DFT results

Q: What does r²SCAN give for MgTa2S4 [Imm2]?
A: The hole mass (along b) is 0.37 m_e, the hole mass (along a) is 0.71 m_e and the hole mass (along c) is 0.84 m_e.

Q: What does r2SCAN+rVV10 give for FrRbBr2 [R-3m]?
A: The hole mass (in the ab plane) is 4.1 m_e and the hole mass (along c) is 3.6 m_e.

Q: What does r²SCAN give for Cs3PbZn2F9 [P-3m1]?
A: The hole mass (in the ab plane) is 1.2 m_e and the hole mass (along c) is 1.3 m_e.

Q: What does r²SCAN give for AgCrHfS4 [P2]?
A: The hole mass (at 12° from [10−1]) is 0.54 m_e, the hole mass (at 15° from [101]) is 0.61 m_e and the hole mass (along b) is 4.4 m_e.

Task: estimate the r2SCAN+rVV10 result for C17H15BrO2 [P21].
Answer: hole mass (along a) 4.1 m_e and hole mass (along b) 7.7 m_e

Q: What does r2SCAN+U give for Na3FeSiO4(BO3) [P21/m]?
A: The hole mass (along b) is 0.66 m_e and the hole mass (along a) is 33 m_e.

Task: estimate the r2SCAN+rVV10 result for NaErMgCl6 [P-31c].
Answer: hole mass (in the ab plane) 15 m_e and hole mass (along c) 1.2 m_e

Q: What does r²SCAN give for CeHS [P63/mmc]?
A: The hole mass (in the ab plane) is 8.7 m_e and the hole mass (along c) is 3.5 m_e.

Q: What does r2SCAN+U+rVV10 give for Ca3MnBr2Cl6 [C2/m]?
A: The hole mass (along b) is 14 m_e, the hole mass (at 29° from [101]) is 15 m_e and the hole mass (at 13° from [10−1]) is 20 m_e.

Task: estimate the r2SCAN+rVV10 result for NaSrYBr6 [P-31c].
Answer: hole mass (in the ab plane) 5.2 m_e and hole mass (along c) 0.83 m_e

Q: What does r2SCAN+U give for Mn3F10 [P-1]?
A: The hole mass (at 16° from [101]) is 0.48 m_e and the hole mass (at 4° from a) is 0.56 m_e.

Task: estimate the r2SCAN+rVV10 result for C5H6ClN3O2 [P-1].
Answer: hole mass (at 36° from the normal to the ac plane) 3.0 m_e and hole mass (at 28° from a) 35 m_e

Task: estimate the r2SCAN+rVV10 result for Cs4RbKBi2 [P-6m2].
Answer: hole mass (in the ab plane) 1.8 m_e and hole mass (along c) 2.8 m_e

Task: estimate the r²SCAN result for CsKHgO2 [I4mm].
Answer: hole mass (in the ab plane) 1.7 m_e and hole mass (along c) 2.8 m_e

Q: What does r2SCAN+rVV10 give for Rb3NdBi2Se6 [C2/m]?
A: The hole mass (along a) is 0.72 m_e, the hole mass (along b) is 0.76 m_e and the hole mass (normal to the ab plane) is 21 m_e.

Task: estimate the r2SCAN+rVV10 result for Cs3Au2Br11 [P21/c].
Answer: hole mass (along a) 6.5 m_e, hole mass (along b) 24 m_e and hole mass (normal to the ab plane) 43 m_e

Q: What does r2SCAN+rVV10 give for Cs2Pb2Br5F [Amm2]?
A: The hole mass (along a) is 0.18 m_e, the hole mass (along c) is 0.27 m_e and the hole mass (along b) is 0.68 m_e.

Task: estimate the r²SCAN result for Lu3IrO7 [P21/m].
Answer: hole mass (at 2° from c) 2.9 m_e, hole mass (along b) 3.2 m_e and hole mass (at 2° from the normal to the bc plane) 47 m_e

Task: estimate the r2SCAN+U result for CsFeMo2O8 [P-3].
Answer: hole mass (in the ab plane) 5.9 m_e

Q: What does r2SCAN+U give for Mg2Ni3O8 [P63mc]?
A: The hole mass (in the ab plane) is 3.2 m_e and the hole mass (along c) is 5.6 m_e.

Q: What does r2SCAN+rVV10 give for AcTeF [P63/mmc]?
A: The hole mass (in the ab plane) is 0.99 m_e and the hole mass (along c) is 1.2 m_e.

Q: What does r2SCAN+rVV10 give for Tl3Pb2PaS6 [C2/m]?
A: The hole mass (along [101]) is 0.84 m_e, the hole mass (along b) is 1.1 m_e and the hole mass (at 3° from [10−1]) is 1.6 m_e.

Task: estimate the r2SCAN+rVV10 result for Cs3Rb4KCl8 [R-3m].
Answer: hole mass (in the ab plane) 5.2 m_e and hole mass (along c) 5.6 m_e

Task: estimate the r2SCAN+U+rVV10 result for RbCoInCl6 [C2].
Answer: hole mass (along b) 5.1 m_e and hole mass (along a) 6.6 m_e